## hexagonal GaN, V_Ga-mediated Sn_Ga diffusion, path: the lowest for long-range travel within one plane, charge -2
r2SCAN results
remark: a rival form or path lies close; not checked against measurements
migration barrier at a hydrostatic volumetric strain of -1.5%: 2.431 eV
migration barrier at a hydrostatic volumetric strain of +1.5%: 2.386 eV
migration barrier Em (ε_biaxial = -2%, (001) plane): 2.452 eV
migration barrier Em (ε_biaxial = +2%, (001) plane): 2.313 eV
diffusion barrier for the most favourable orientation under uniaxial [100] loading, strain -1%: 2.407 eV
diffusion barrier for the most favourable orientation under uniaxial [100] loading, strain +1%: 2.376 eV

## reaction Ta(N(CH3)2)(NH2)* → Ta(HN(CH3)2)(NH)* on N-terminated ε-TaN(10-11)
harmonic transition-state theory on optB88-vdW//rev-vdW-DF2 results
remark: the same calculation in rev-vdW-DF2 missed its lab check on barriers
log10 k_fwd (s⁻¹) at 200 °C: -3.2
log10 k_fwd (s⁻¹) at 300 °C: -0.2
log10 k_fwd (s⁻¹) at 400 °C: 1.9
log10(k_−1/s⁻¹), reverse step, T = 300 °C: 2.0

## dicobalt hexacarbonyl tert-butylacetylene adsorbed on bare Ge(100), with buckled dimers (p(2×2)), coverage 0.78 per nm², intact
r2SCAN+rVV10 results
remark: partly dissociated, with a bond stretched by over 18%
energy cost of deforming the surface to its adsorbed geometry: 0.61 eV
deformation energy of the adsorbate: 2.76 eV
interaction energy of the strained adsorbate and surface in the distortion/interaction analysis: -5.04 eV
dispersion component of the adsorption energy from the nonlocal correlation functional: -0.83 eV

## PdSrSi (space group P213, No. 198), r²SCAN geometry
LAK results
Sharvin conductance per unit area through the (001) plane: 0.172 ×10¹⁵ S/m²
Sharvin conductance per unit area through the (110) plane: 0.182 ×10¹⁵ S/m²
Sharvin conductance per unit area through the (111) plane: 0.188 ×10¹⁵ S/m²

## clean Cu(111), reaction Hf(NMe2)4 → C8H23HfN4* + H* (by C-H scission; Hf(NMe2)4 = tetrakis(dimethylamido)hafnium) at a full inhibitor layer of HCOOH (bound by HCOOH → CHO2* + ½ H2; 6.7 per nm²), less one molecule per cell,, 1.48 nm² supercell, gas pressure 10 Pa
transition-state theory on rev-vdW-DF2//r2SCAN+rVV10 results
remark: not checked against measurements; an unconfirmed saddle; assumes that the H is carried off; the inhibitors move aside, over an unknown barrier; with estimated vibrations
log₁₀ of the net reaction rate per surface site (s⁻¹) at 150 °C, side reactions ignored: 4.1
log₁₀ of the net reaction rate per surface site (s⁻¹) at 250 °C, side reactions ignored: 3.5
log₁₀ of the net reaction rate per surface site (s⁻¹) at 350 °C, side reactions ignored: 2.3

## O-adsorbed Ru(0001) (θ = 15.9 O/nm², initially adsorbate-free surface), reaction H2O(g) → O(surface) + H2(g), surface unit cell of 0.76 nm²
rev-vdW-DF2//r2SCAN+rVV10 results
remark: r2SCAN+rVV10 missed its lab check
average ΔE of reaction over the coverage range from zero to the present coverage: 0.10 eV

## the gas-phase dissociation SnH3(SMe) → SnH3 + SMe
PBE0-D3(BJ)//ωB97X-D3(BJ) results
remark: not checked against measurements
D_0: 2.85 eV

## amorphous InGaZnO4 (cooled at 3 K/ps), O atom (bonded to 1 Ga and 3 Zn; 3.28 Å from the defect) at an O vacancy (charge +2; the missing O was bonded to 2 In, 1 Ga and 1 Zn; nearest metals In at 2.3 Å, Zn at 2.4 Å, In at 2.4 Å, Ga at 2.7 Å and Zn at 3.2 Å)
r2SCAN results
remark: not checked against measurements; a learned potential made the glass; without the cell's charged background, about 0.2 eV higher per unit of positive charge; with the core hole its sign may differ
initial-state O 1s core-level shift (CLS) from the mean O binding energy in the defect-free film: 0.71 eV
initial-state O 1s core-level binding energy shift relative to the same atom in the defect-free structure: 0.53 eV

## atomic O adsorbed on Al-terminated θ-CuAl2(001) precovered with 13.7 O per nm², 1.46 nm² surface supercell
rev-vdW-DF2 results
remark: this method missed its lab check on clean surfaces; the surface itself rearranges; the layer rearranges into a higher form than its reference, and a lower one may exist; the layer has a lower arrangement that the search missed; may include a further rebuilding of the surface
formation energy ΔEf with respect to gaseous H2O and H2: -1.76 eV
change in adsorption energy relative to the clean surface (positive = weaker binding): 0.35 eV

## SiO2 glass of ordinary density modelled by the bond-switching method, one H2O molecule, bottleneck of one cell, ring = 8 Si + 8 O, d(bottleneck center–nearest atom) = 1.98 Å in the unperturbed host, guest–host d_min = 1.60 Å for H···O
r2SCAN+rVV10 results
remark: the glass is a bond-switching model
hopping distance for the barrier crossing: 3.9 Å
maximum net host-atom displacement Δr_max for the jump: 0.7 Å
diffusion barrier of that individual hop from its less stable site, with coarser settings: 0.43 eV
hopping barrier for that one jump from its deeper minimum, using coarser settings: 0.87 eV

## the reaction AlHF2* → AlHF* + F* on Ir(111)
RPBE//rev-vdW-DF2 results
remark: the barrier may be too low, as DFT didn't follow the whole path; the barrier may be far too high, as the path may not begin at the reactant's lowest pose
ETS relative to the gas-phase reactant: 0.69 eV

## HCO(a) → CO(a) + H(a) on the Si-terminated (111) face of CoSi2
harmonic transition-state theory on rev-vdW-DF2 results
remark: this method missed its lab check on barriers
log10 k_fwd (s⁻¹) at 200 °C: 4.2
log10 k_fwd (s⁻¹) at 300 °C: 5.9
log10 k_fwd (s⁻¹) at 400 °C: 7.1
log10(k_rev/s⁻¹) at 300 °C, per site at unit coverages: -0.6

## periodic (001) heterostructure of rutile-structured TiO2 and ZrO2, 3 and 1 cation planes in turn, stress-free, space group Imma, the ideal rutile cell's axes a ≤ b
PBEsol results
remark: the same calculation in PBEsol on the r2SCAN+rVV10 structure missed its lab check
optical dielectric constant along the a axis: 6.26
relative permittivity at optical frequencies for E ∥ b: 6.26
clamped-ion dielectric constant in the c direction: 7.41

## gas-phase dissociation Al(SiMe3)Cl⁺ (rearranged) → Al(SiMe3)⁺ + Cl
ωB97M-V//ωB97X-D3(BJ) results
remark: not checked against measurements; unsure, as CCSD(T) disagrees
fragmentation energy at 0 K: 4.81 eV

## BPSG with an atomic ratio B:P:Si = 3:2:14 (modeled as Si28B6P4O75), reaction P=O + H2O → P(OH)-OH of one molecule with one P=O bond, at one 1.45 Å bond picked as typical, with the attacked P bonded to O at 1.45, O at 1.57, O at 1.57 and O at 1.58 Å, and the double bond's O to P at 1.45 Å, the 2nd of 2 such
r2SCAN on r2SCAN+rVV10 geometries results
remark: the same calculation in r2SCAN+rVV10 missed its lab check on reaction energies; the glass is a bond-switching model
reaction energy relative to the gas-phase molecule and the pristine glass (negative = exothermic): 0.17 eV

## clean Rh(111), Co atom (in C2CoNO3; bonded to N and 2 C, and to 3 Rh of the surface) of reacted Co(CO)3(NO) (split into C2CoNO3 (on Rh) and CO (on Rh)), coverage 1.01 × 10¹⁴ cm⁻²
PBEsol ΔSCF on r2SCAN+rVV10 geometries results
remark: not checked against measurements; other products may be lower; less sure for a transition metal in a compound
Co 2p3/2 XPS chemical shift with respect to Co bound to N and 3 C in gas-phase Co(CO)3(NO), aligned to the vacuum level by adding the adsorbate-free surface's work function: -3.32 eV